Crystal & Symmetry & System & Method & Result \\
\hline
ordered Ge0.5Si0.5O2 & Cmmm, No. 65 & [010], [100] shear strain component = +3% & PBEsol & energy difference ΔE with respect to the unstrained lattice 1.630 meV atom⁻¹; shear stress component 2.064 GPa \\
Ba1 Hf2 O6 Pb1 & P4/mmm, No. 123 & under 7.5 GPa pressure & PBEsol & theoretical direct gap E_g,dir 3.680 eV \\
α-Li3Sb & - & under 1.5 GPa pressure & PBEsol & min. optical phonon freq. at Γ (imag. as negative) 56.27 cm-1; direction-averaged optical dielectric constant 8.333 \\
CuPt-ordered InP0.5As0.5 & - & -1% (0001) biaxial strain & GFN1-xTB (tight binding) & min. optical phonon freq. at Γ (imag. as negative) 27.25 cm-1 \\
Pb3ZrTi2O9 & P4mm & - & HSE06 & theoretical band-gap energy 3.14 eV \\
Ga4 In1 P2 Sb3 & R3m, No. 160 & - & PBEsol & cell volume per atom 26.2 Å³/atom \\
Al2 O6 Si1 Sn1 & R3, No. 146 & - & MACE-MPA-0 (machine-learned potential) & min. optical phonon freq. at Γ (imag. as negative) 121.9 cm-1 \\
Al3 Ga2 N8 Y3 & Pm, No. 6 & - & r2SCAN & average distance from the Y site to its 4 nearest neighbors 2.226 Å \\
Cr1 F6 Rb2 Tl1 & Fm-3m, No. 225 & - & PBEsol & largest on-site spin moment 2.704 Bohr magnetons \\
Cl4 Pb1 Sn1 & - & 2D sheet & PBEsol & E_vac − E_CBM 4.34 eV \\
Ir1 O5 W1 & Amm2, No. 38 & biaxially strained by +1.6% in the (001) plane, cell otherwise fixed & MACE-MPA-0 (machine-learned potential) & energy difference ΔE with respect to the unstrained lattice 9.926 meV atom⁻¹; average in-plane stress (tensile positive) 6.928 GPa \\
Lu4CoSn8 & Pmm2 & - & r2SCAN & longest Sn–X distance (X = first-shell neighbor) 3.721 Å \\
ordered Si0.5Sn0.5 & P63mc, No. 186 & under 6 GPa pressure & PBEsol & relative change in volume ΔV/V_0 -7.725 % \\
Au1 Br1 & I41/amd, No. 141 & under 6 GPa pressure & HSE06 & theoretical direct gap E_g,dir 1.231 eV \\
Co3Ag & Pmmm & +3% biaxial strain in the (001) plane, other dimensions held & r2SCAN & average DOS within approximately ±0.2 eV of the Fermi level 0.846 states/eV per atom; mean Fermi speed 3.600 10⁵ m/s; spin polarisation near the Fermi level -68.90 %; largest on-site spin moment 2.006 Bohr magnetons \\
Fe1 Mn1 Ni6 & P4/mmm, No. 123 & - & PBEsol & total magnetic moment per atom 1.20 μ_B/atom \\